Formula & Space group & Case & Functional & Remark & Result \\
\hline
LiCaSb & #62 & - & G₀W₀@r2SCAN (with r2SCAN's spin-orbit coupling added) & - & calculated lowest direct G₀W₀ quasiparticle gap including SOC 1.57 eV; calculated minimum direct gap minus fundamental gap from G0W0 with spin-orbit coupling 0.00 eV \\
PtAu & #129 & - & DFT-r2SCAN & - & formation enthalpy 0.03 eV atom⁻¹ \\
TaGe & Immm & (031) surface & DFT-r2SCAN & - & WF 4.55 eV \\
CaZnF4 & #88 & - & DFT-r2SCAN & - & formation enthalpy -3.41 eV atom⁻¹ \\
CsNbN2 & #227 & - & r2SCAN, without spin-orbit coupling, over all directions & - & electron effective mass 0.43 m_0 \\
C2O3F2 & #19 & - & r2SCAN+rVV10 & - & B_0 12 GPa \\
LaAu4Cd2 & #139 & - & DFT-r2SCAN & - & formation enthalpy -0.59 eV atom⁻¹ \\
SbSi15F64 & #215 & - & DFT-HSE06 & - & calculated band gap 2.02 eV \\
CaSn4Te5 & #139 & - & G₀W₀@r2SCAN & - & calculated E_g^G₀W₀ 0.63 eV \\
Y2Ir2Ga & #15 & - & DFT-r2SCAN & - & shear modulus G 39 GPa; E 105 GPa \\
SrNdAlO4 & #107 & - & r2SCAN+rVV10 & 4f moments left out & magnetic moment 0.00 μ_B/atom \\
CaAs2P & P-1 & (100) surface & r2SCAN+rVV10 & - & IP 3.71 eV \\
HfTi4N6 & Cmcm & (025) surface & DFT-r2SCAN & - & surface energy σ 2.08 J m⁻² \\
hafnium tritelluride & #11 & - & r2SCAN+D4 & - & formation enthalpy -0.73 eV atom⁻¹ \\
K4As2Se5 & #14 & - & DFT-r2SCAN & - & calculated density 3.22 g/cm3; formation energy with respect to competing phases -11 meV per atom; energy of cohesion 2.94 eV atom⁻¹ \\
MnP-type palladium monosilicide & - & - & DFT-PBEsol & - & shear modulus G 66 GPa; E 175 GPa \\
α-SrSiO3 & C2/c & interstitial Mn & DFT-r2SCAN & - & E_b of one added Mn atom -4.24 eV; ΔV on adding one Mn atom 11.6 Å3; net cell magnetic moment change ΔM for one added Mn atom 5 Bohr magnetons \\
Sc3MoO6 & R-3 & - & r2SCAN+U+rVV10 & - & B_0 189 GPa \\
InSbSe & Pnma & - & DD-RSH-CAM with spin-orbit coupling & - & calculated band gap 1.07 eV \\
Sr2Ta5O9 (001) surface & #123 & - & RPBE & - & H adsorption energy (RPBE) -1.00 eV \\
SrLaNi8B2 & P6/mmm & (11-21) surface, no spin & DFT (LDA) & - & surface energy σ 2.13 J m⁻² \\
HfGeO4 & I41/a & - & DFT-HSE06 & - & calculated lowest direct bandgap 6.40 eV; calculated density 8.46 g/cm3; formation energy with respect to competing phases -17 meV per atom \\
ZrTi2O6 (011) surface & #1 & - & DFT-r2SCAN & - & surface energy σ 1.19 J m⁻² \\
VCuAl2 & #123 & - & DFT-r2SCAN & - & shear modulus G 70 GPa; E 176 GPa \\
4H-carborundum & - & fluorine interstitial & the study of a defect in DD-RSH-CAM (with r2SCAN's lattice and size correction) & - & donor ionisation energy E_C − E_D calculated with DD-RSH-CAM 2.24 eV; DD-RSH-CAM acceptor transition level of the defect relative to the valence band maximum 1.12 eV; DD-RSH-CAM depth of the defect's deepest level from the nearer band edge 1.12 eV \\
Na7Sr8Mn8FeH48 & #1 & - & DFT-HSE06 & - & calculated band gap 1.70 eV \\
Hf3SnN2 (0001) surface & #194 & - & RPBE & - & N adsorption energy (RPBE) -2.57 eV \\
ZrPdAl2 & Cmcm & (131) surface & DFT-r2SCAN & - & WF 4.38 eV \\
Ca2VO3 & #164 & - & r2SCAN+rVV10 & or more & maximum eigenvalue of the hole effective-mass tensor 50 m_0 \\
Hf2ZrAs & #63 & - & DFT-r2SCAN & - & shear modulus G 64 GPa; E 166 GPa \\
FePd2Cu & #123 & neutral vacancy on the iron sublattice & DFT-r2SCAN & - & total magnetic moment difference (cell with one vacancy minus perfect cell) -2.96 Bohr magnetons \\
Mn2Pd9Tl & #123 & - & DFT-r2SCAN & - & mean atomic volume 15.4 Å3/atom \\